{"formula": "yttrium rhodium aluminum boride (Y₂Rh₆Al₃B)", "sg": "P-6m2", "xc": "hybrid DFT (HSE06)", "calculated band-gap energy [eV]": 0.00}
{"formula": "intermetallic Ti₂NbCu₆Al₃", "sg": "P4/mmm", "case": "-1.5% biaxial strain in (001), no Poisson relaxation", "xc": "DFT (PBEsol)", "net magnetization [μ_B/atom]": 0.08}
{"formula": "intermetallic LiTaOsSn", "sg": "F-43m", "xc": "hybrid DFT (HSE06)", "cell volume per atom [Å3/atom]": 15.6}
{"formula": "intermetallic Ni₃AuSn₂", "sg": "P3m1", "xc": "DFT (r2SCAN)", "cell volume per atom [Å3/atom]": 16.6}
{"formula": "SrHOI", "sg": "P6₃mc", "xc": "DFT (PBEsol)", "formation energy [eV atom⁻¹]": -1.96}
{"formula": "BiSbP₂Te₆", "sg": "Cm", "case": "-3% equibiaxial strain in (100)", "xc": "HSE06+D3(BJ)", "calculated band-gap energy [eV]": 0.31}
{"formula": "BiAs₅Se₆Te₃", "sg": "P3m1", "case": "in the BiSb₅Se₆Te₃ lattice", "xc": "optB88-vdW", "calculated smallest direct gap [eV]": 0.207}
{"formula": "intermetallic MnPt₉Au₂", "sg": "P4/mmm", "case": "+1.5% biaxial strain in (100), no Poisson relaxation", "xc": "OFR2", "net magnetization [μ_B/atom]": 0.38}
{"formula": "PtLaGeSi", "sg": "Cmcm", "xc": "optB88-vdW", "density of states within about 0.2 eV of the Fermi energy [states/eV per atom]": 0.338}
{"formula": "intermetallic Zr₂MnPt₉", "sg": "P4/mmm", "xc": "WC", "net magnetization [μ_B/atom]": 0.37}
{"formula": "InRbAsH", "sg": "P6₃mc", "xc": "DFT (r2SCAN)", "calculated smallest direct gap [eV]": 1.112}
{"formula": "Sc₅SeP₄", "sg": "R-3m", "xc": "DFT (PBEsol)", "density of states within about 0.2 eV of the Fermi energy [states/eV per atom]": 0.214, "G_Hill [GPa]": 66.68, "Young's modulus E in the Hill approximation [GPa]": 163.8, "second-order elastic constant C11 [GPa]": 186.5, "second-order elastic constant C12 [GPa]": 50.09, "second-order elastic constant C13 [GPa]": 66.35}